Li₂BaMgAs₂O₈ in P3̄ by PBEsol => formation energy from the elements -2.1 eV/atom
WMoN in Imma by PBEsol => formation energy from the elements -0.4 eV/atom
ordered PbI₁.₇₅Br₀.₂₅, sheet by PBEsol => electron affinity 3.8 eV
Rb2ZnNiCl6 in P-3, neutral Cl vacancy, 30-atom cell by BLYP (remark: doubtful) => calculated width of the largest electronic gap close to EF 1.247 eV
tetragonal YOF in P4/nmm, (100) surface, 7.6 Å film by LDA => valence band maximum below the vacuum level 5.6 eV
AgAl in P-6m2 by PBE => density of states within about 0.2 eV of the Fermi energy 0.247 states/eV per atom, mean Fermi velocity ⟨vF⟩ 10.27 10⁵ m/s
ordered Mg₀.₅Zn₀.₅O in P3m1, neutral magnesium vacancy (V_Mg), 36 atoms/cell by PBEsol => average outward displacement of the defect's nearest neighbors 0.225 angstrom, largest displacement magnitude among host-lattice atoms 0.331 angstrom
IrNiGe₂ in Pmn2₁, (100) facet, thickness t = 7.3 Å by PBE => mean nearest-neighbour distance 2.399 angstrom, film thickness measured between the outermost atomic centers 5.595 angstrom, separation of the closest pair of atoms 2.355 angstrom
MnFe₂Co in Cmmm by PET-OMat-S (machine-learned potential) => lowest optical phonon frequency at Γ (imaginary shown as negative) 99.14 cm⁻¹
ordered In₁.₅Ga₀.₅O₃ in R3 by PBEsol => calculated E_gap 1.3 eV
SiGeN₂O in P2₁, arsenic incorporated on the oxygen sublattice (As_O), 16.7% As substitution by PBEsol => net spin magnetisation per cell 1 μB, maximum spin magnetic moment on a single atom 0.369 μB
InGaAl4As6 in P2, Sn substituting for As (next to 4 Al), 1 in 12 by LDA (remark: doubtful: it includes the strain energy of another functional's geometry) => substitution energy 2.1 eV
trirutile magnesium antimonate, (100) facet, thickness t = 7.0 Å by r²SCAN+D4 (remark: doubtful: it includes the strain energy of another functional's geometry) => specific surface energy 1.7 J/m^2
TlAuP2 in R3m, (11-20) surface, 8.1 Å film by PBEsol => density of states within about 0.2 eV of the Fermi energy 0.543 states/eV per atom
NiSi3P4 in I-42m, Ga substituting for Si (site 1 of 2), 1 in 12 by LDA => lattice parameter a 5.143 angstrom, c 10.37 angstrom, average bond length at the dopant site (4 nearest neighbors) 2.322 angstrom, ΔV/V (per-atom volumes) 0.677 %
face-centered cubic aluminum, neutral single vacancy (V_Al), 36 atoms/cell by PBEsol => density of states within about 0.4 eV of the Fermi energy 0.415 states/eV per atom
ScSn₃ in P6₃/mmc by vdW-DF-cx => density of states within about 0.2 eV of the Fermi energy 0.613 states/eV per atom
PdCu₅ in C2/m, (100) facet, thickness t = 12.7 Å by PBEsol => E_vac − EF 4.9 eV
C49 titanium disilicide, (001) facet, thickness t = 5.3 Å by revPBE => density of states within about 0.2 eV of the Fermi energy 0.429 states/eV per atom
ordered Hf₀.₅Zr₀.₅S₂ in P2₁/m, sheet, layer number N = 1 by r²SCAN+rVV10 => valence band maximum below the vacuum level 6.7 eV
SrGaSiH in P3m1 by SCAN => calculated E_gap 0.7 eV
Pb₂SnSTe₂ in Cm by r2SCAN => mass density 7.084 g cm⁻³, mean nearest-neighbour distance 2.945 angstrom, lattice parameter a 23.27 angstrom, lattice parameter b 4.442 angstrom, c 7.895 angstrom, lattice parameter β (conventional cell) 109.5 deg
NaInTe₂ in I4/mcm, (101) facet, thickness t = 5.4 Å by MACE-MPA-0 (machine-learned potential) => specific surface energy 0.2 J/m^2
Hf₃ZrTi₂N₆ in P1̄, neutral titanium vacancy (V_Ti), 24-atom simulation cell, with respect to the elemental phases by r2SCAN => formation energy E_f 2.5 eV
zirconium triselenide in P2₁/m, neutral zirconium vacancy (V_Zr), Se-rich environment, 32 atoms per supercell by PBE+D3(BJ) => formation energy E_f 2.3 eV
HfZrO4 in I41/a, neutral O vacancy, 24-atom cell, from the pure elements by revPBE => formation energy E_f 5.9 eV
Hf₄C₃N in Pm3̄m by MS2 => density of states within about 0.4 eV of the Fermi energy 0.166 states/eV per atom
Cs₃KCl₂I₂ in I4/mmm by PBEsol => mean clamped-ion dielectric constant 2.647, long-wavelength refractive index n∞ averaged over polarisation directions 1.627, optical birefringence (extraordinary minus ordinary) -0.015
ordered Sn₀.₅Ge₀.₅Se₂ in P2/m by PBE+D3(BJ) => formation energy from the elements -0.3 eV/atom
MnFe₅ in P2/m by PET-OMat-S (machine-learned potential) => volume per atom 11 Å³ per atom
ordered MoSe₀.₅Te₁.₅ in Pmm2, phosphorus incorporated on the tellurium sublattice (P_Te) (site 1 of 3), 1 of 12 replaced by rev-vdW-DF2 => lattice parameter a 3.466 angstrom, lattice parameter b 13.66 angstrom, c 5.997 angstrom, average bond length at the dopant site (3 nearest neighbors) 2.392 angstrom, ΔV/V (per-atom volumes) -2.192 %
Ga2Al4As3Sb3 in Pm by PET-OMat-S (machine-learned potential) => Voigt–Reuss–Hill shear modulus 31.97 GPa, Young's modulus E in the Hill approximation 80.04 GPa, isotropic Poisson ratio (VRH) 0.252, empirical-model Hv 4.827 GPa, polycrystalline longitudinal sound velocity 4.723 km s⁻¹, aggregate shear-wave velocity VS 2.720 km s⁻¹